Compound & Space group & Method & Result \\
\hline
orthorhombic Ba2 Hg1 S5 & Pnma & r2SCAN+rVV10 & Bader partial charge averaged over Ba sites 1.48 e; Bader partial charge averaged over Hg sites 0.51 e; Bader partial charge averaged over S sites -0.69 e \\
Sc6As2TeS3 & C2/m & r²SCAN & Bader partial charge averaged over Sc sites 1.63 e; Bader partial charge averaged over As sites -1.80 e; Bader partial charge averaged over Te sites -1.30 e; Bader partial charge averaged over S sites -1.62 e \\
monoclinic Ag4 Au3 Pt1 & C2/m & r²SCAN & Bader partial charge averaged over Pt sites -0.29 e; Bader partial charge averaged over Ag sites 0.18 e; Bader partial charge averaged over Au sites -0.15 e \\
rhombohedral Am1 K6 O6 & R$\bar{3}$ & r²SCAN & Bader partial charge averaged over K sites 0.81 e; Bader partial charge averaged over Am sites 2.46 e; Bader partial charge averaged over O sites -1.22 e \\
orthorhombic Ba3 Pd2 Sn2 & Pbcm & r²SCAN & Bader partial charge averaged over Ba sites 1.16 e; Bader partial charge averaged over Pd sites -0.90 e; Bader partial charge averaged over Sn sites -0.84 e \\
hexagonal Cu1 La1 O2 & P6$_3$/mmc & r²SCAN & Bader partial charge averaged over La sites 2.14 e; Bader partial charge averaged over Cu sites 0.51 e; Bader partial charge averaged over O sites -1.33 e \\
tetragonal Au1 Ba1 Ge2 In1 & I4mm & r²SCAN & Bader partial charge averaged over Ba sites 1.29 e; Bader partial charge averaged over Au sites -0.91 e; Bader partial charge averaged over In sites 0.11 e; Bader partial charge averaged over Ge sites -0.25 e \\
tetragonal Pd9 Sc1 Zn2 & P4/mmm & r²SCAN & Bader partial charge averaged over Sc sites 1.67 e; Bader partial charge averaged over Pd sites -0.31 e; Bader partial charge averaged over Zn sites 0.56 e \\
HgRhPuO6 & P-31c & r²SCAN & Bader partial charge averaged over Hg sites 1.27 e; Bader partial charge averaged over Rh sites 1.48 e; Bader partial charge averaged over Pu sites 2.67 e; Bader partial charge averaged over O sites -0.90 e \\
double perovskite Cs$_2$AgInF$_6$ & - & r²SCAN & Bader partial charge averaged over Cs sites 0.92 e; Bader partial charge averaged over Ag sites 0.81 e; Bader partial charge averaged over In sites 2.16 e; Bader partial charge averaged over F sites -0.80 e \\
Cs2HgF & C2/m & r2SCAN+rVV10 & Bader partial charge averaged over Cs sites 0.76 e; Bader partial charge averaged over Hg sites -0.62 e; Bader partial charge averaged over F sites -0.89 e \\
Y3CuTe2 & C2/m & r2SCAN+rVV10 & Bader partial charge averaged over Y sites 1.64 e; Bader partial charge averaged over Cu sites -1.96 e; Bader partial charge averaged over Te sites -1.48 e \\
tetragonal B2 La1 N2 Ni2 Y1 & P4mm & r²SCAN & Bader partial charge averaged over La sites 1.72 e; Bader partial charge averaged over Y sites 1.91 e; Bader partial charge averaged over Ni sites -0.19 e; Bader partial charge averaged over B sites 0.46 e; Bader partial charge averaged over N sites -2.09 e \\
orthorhombic Na5 O4 Tl1 & Pbca & r²SCAN & Bader partial charge averaged over Na sites 0.85 e; Bader partial charge averaged over Tl sites 1.23 e; Bader partial charge averaged over O sites -1.37 e \\
orthorhombic Ag1 S3 Sc1 Sn1 & Pnma & r²SCAN & Bader partial charge averaged over Ag sites 0.35 e; Bader partial charge averaged over Sc sites 1.86 e; Bader partial charge averaged over Sn sites 1.01 e; Bader partial charge averaged over S sites -1.07 e \\
tetragonal Bi8 Ca4 Pt3 & P$\bar{4}$m2 & r2SCAN+rVV10 & Bader partial charge averaged over Ca sites 1.39 e; Bader partial charge averaged over Pt sites -1.09 e; Bader partial charge averaged over Bi sites -0.28 e \\
tetragonal Rh4 Sc4 Y5 & I4/m & r²SCAN & Bader partial charge averaged over Y sites 1.33 e; Bader partial charge averaged over Sc sites 1.16 e; Bader partial charge averaged over Rh sites -2.82 e \\
tetragonal In1 Sb2 Zn1 & I$\bar{4}$2d & r2SCAN+rVV10 & Bader partial charge averaged over Zn sites 0.26 e; Bader partial charge averaged over In sites 0.46 e; Bader partial charge averaged over Sb sites -0.36 e \\
orthorhombic Ca1 Hg1 Li1 & Cmcm & r²SCAN & Bader partial charge averaged over Li sites 0.85 e; Bader partial charge averaged over Ca sites 1.33 e; Bader partial charge averaged over Hg sites -2.18 e \\
cubic Cu1 Rh2 Zr1 & Fm$\bar{3}$m & r²SCAN & Bader partial charge averaged over Zr sites 1.71 e; Bader partial charge averaged over Rh sites -0.85 e; Bader partial charge averaged over Cu sites -0.01 e \\
Sr2CaSn5 & Cmcm & r²SCAN & Bader partial charge averaged over Sr sites 1.33 e; Bader partial charge averaged over Ca sites 1.38 e; Bader partial charge averaged over Sn sites -0.81 e \\
orthorhombic Bi1 Pd1 Pt2 & Imma & r²SCAN & Bader partial charge averaged over Pd sites -0.01 e; Bader partial charge averaged over Pt sites -0.46 e; Bader partial charge averaged over Bi sites 0.92 e \\
tetragonal Ir1 Mn2 Ru1 Si2 Ti2 & P$\bar{4}$m2 & r²SCAN & Bader partial charge averaged over Ti sites 1.39 e; Bader partial charge averaged over Mn sites -0.03 e; Bader partial charge averaged over Ru sites -1.21 e; Bader partial charge averaged over Ir sites -1.77 e; Bader partial charge averaged over Si sites 0.13 e \\
orthorhombic Ga1 Ti6 V1 & Amm2 & r²SCAN & Bader partial charge averaged over Ti sites 0.45 e; Bader partial charge averaged over V sites -1.00 e; Bader partial charge averaged over Ga sites -1.68 e \\
orthorhombic Rh1 Y1 & Cmcm & r²SCAN & Bader partial charge averaged over Y sites 1.60 e; Bader partial charge averaged over Rh sites -1.60 e \\
orthorhombic Ba3 Te7 Th1 & Imm2 & r2SCAN+rVV10 & Bader partial charge averaged over Ba sites 1.40 e; Bader partial charge averaged over Th sites 2.03 e; Bader partial charge averaged over Te sites -0.89 e \\
tetragonal Ga5 Hf1 Mn1 & P4/mmm & r²SCAN & Bader partial charge averaged over Hf sites 1.38 e; Bader partial charge averaged over Mn sites 0.11 e; Bader partial charge averaged over Ga sites -0.30 e \\
orthorhombic C1 Ce2 Cl1 N3 & Cmmm & r²SCAN & Bader partial charge averaged over Ce sites 1.96 e; Bader partial charge averaged over C sites 1.77 e; Bader partial charge averaged over N sites -1.63 e; Bader partial charge averaged over Cl sites -0.80 e \\
monoclinic ordered LiSn$_{0.5}$Ge$_{0.5}$Se$_2$ & Cm & r2SCAN+rVV10 & Bader partial charge averaged over Li sites 0.89 e; Bader partial charge averaged over Sn sites 0.95 e; Bader partial charge averaged over Ge sites 1.04 e; Bader partial charge averaged over Se sites -0.94 e \\
rhombohedral Na3 S8 Sc3 Te1 & R$\bar{3}$m & r²SCAN & Bader partial charge averaged over Na sites 0.87 e; Bader partial charge averaged over Sc sites 1.89 e; Bader partial charge averaged over Te sites 1.30 e; Bader partial charge averaged over S sites -1.19 e \\
cubic Au1 Mg1 Pt1 Zr1 & F$\bar{4}$3m & r²SCAN & Bader partial charge averaged over Mg sites 1.61 e; Bader partial charge averaged over Zr sites 1.80 e; Bader partial charge averaged over Pt sites -1.89 e; Bader partial charge averaged over Au sites -1.52 e \\
Mg3Pd6Zn & P21/m & r²SCAN & Bader partial charge averaged over Mg sites 1.59 e; Bader partial charge averaged over Pd sites -0.87 e; Bader partial charge averaged over Zn sites 0.43 e \\